Simulation summary

According to HSE06//r2SCAN+rVV10, amorphous HfO2 with 2.5 oxygen atoms per nm² of its clean surface exchanged for fluorine at 2 F per O (1.20 nm² cell) (remark: a rebuilt layer, which a real surface needn't reach; one patch of a glass that a learned potential made) has a highest occupied state of the slab's upper half relative to the vacuum level of -7.88 eV and a conduction band minimum of the slab's upper half relative to vacuum of -2.42 eV. According to HSE06//r2SCAN+rVV10, initially bare β-Si3N4(10-10) after 0.8 substitutions per nm², each of 3 O for 2 N (1.32 nm² cell) (remark: a rebuilt layer, which a real surface needn't reach) has a highest occupied state of the slab's upper half relative to the vacuum level of -6.13 eV and a conduction band minimum of the slab's upper half relative to vacuum of -3.00 eV. According to r2SCAN+rVV10, an uncovered amorphous InGaZnO4 surface (1.16 nm² cell) (remark: one patch of a glass that a learned potential made) has a highest occupied state of the slab's upper half relative to the vacuum level of -7.22 eV and a conduction band minimum of the slab's upper half relative to vacuum of -5.30 eV. At the r2SCAN+rVV10 level, a rearranged model of amorphous Al2O3 with OH termination in which chlorine replaces 0.9 OH groups per square nanometer (1.11 nm² cell) (remark: one patch of a glass that a learned potential made) shows a highest occupied state of the slab's upper half relative to the vacuum level of -6.19 eV and a conduction band minimum of the slab's upper half relative to vacuum of -1.94 eV. According to r2SCAN+rVV10, a rearranged form of amorphous SiO2 with OH, after adsorbing 0.7 HF per nm² (1.45 nm² cell) (remark: a rebuilt layer, which a real surface needn't reach; one patch of a glass that a learned potential made) has a highest occupied state of the slab's upper half relative to the vacuum level of -8.39 eV and a conduction band minimum of the slab's upper half relative to vacuum of -1.97 eV. At the HSE06//r2SCAN+rVV10 level, GaN(10-10) (initially clean) + 9.1 HF(ads) per nm² (0.99 nm² cell) (remark: a rebuilt layer, which a real surface needn't reach) shows a highest occupied state of the slab's upper half relative to the vacuum level of -7.20 eV and a conduction band minimum of the slab's upper half relative to vacuum of -2.72 eV. At the r2SCAN+rVV10 level, fluorinated wurtzite-phase ZnO(10-10) in a rearranged configuration with surface fluorine, at an adsorbed HF loading of 4.5/nm² (1.34 nm² cell) (remark: a rebuilt layer, which a real surface needn't reach) shows a highest occupied state of the slab's upper half relative to the vacuum level of -7.17 eV and a conduction band minimum of the slab's upper half relative to vacuum of -5.15 eV. At the HSE06//r2SCAN+rVV10 level, AlN(10-10), with one OH on each top Al and one H on each top N, after replacing 1.1 OH per nm² by Cl (0.93 nm² cell) (remark: the starting surface has a lower form) shows a highest occupied state of the slab's upper half relative to the vacuum level of -7.87 eV and a conduction band minimum of the slab's upper half relative to vacuum of -1.99 eV. According to HSE06//r2SCAN+rVV10, OH-terminated MgO(111) (initial bridging hydroxyl density 13.1 nm⁻²) with 13.1 OH/nm² exchanged for Cl (0.92 nm² cell) (remark: a rebuilt layer, which a real surface needn't reach) has a highest occupied state of the slab's upper half relative to the vacuum level of -8.21 eV. According to r2SCAN+rVV10, the Si0.5Ge0.5(100)-(2×1):Cl surface (one Cl on each dimer atom) with 1.6 O per nm² then adsorbed (1.23 nm² cell) (remark: a rebuilt layer, which a real surface needn't reach; one random arrangement of the alloy; this method missed its lab check on level shifts) has a highest occupied state of the slab's upper half relative to the vacuum level of -6.36 eV and a conduction band minimum of the slab's upper half relative to vacuum of -4.89 eV. At the HSE06//r2SCAN+rVV10 level, initially clean anatase TiO2(101) after adsorption of 7.8 HF/nm² (1.16 nm² cell) (remark: a rebuilt layer, which a real surface needn't reach) shows a highest occupied state of the slab's upper half relative to the vacuum level of -8.91 eV and a conduction band minimum of the slab's upper half relative to vacuum of -5.04 eV. According to HSE06//r2SCAN+rVV10, (2×1) Si(100) with H on every dimer atom, one each, after 0.8 nm⁻² of the H is displaced by I (1.18 nm² cell) (remark: r2SCAN+rVV10 missed its lab check on level shifts) has a highest occupied state of the slab's upper half relative to the vacuum level of -5.67 eV and a conduction band minimum of the slab's upper half relative to vacuum of -3.81 eV. According to r2SCAN+rVV10, the rearranged fluorinated β-Ga2O3(010) surface (terminal and bridging F) at an adsorbed HF coverage of 0.7 nm⁻² (1.37 nm² cell) (remark: a rebuilt layer, which a real surface needn't reach) has a highest occupied state of the slab's upper half relative to the vacuum level of -9.47 eV and a conduction band minimum of the slab's upper half relative to vacuum of -6.04 eV.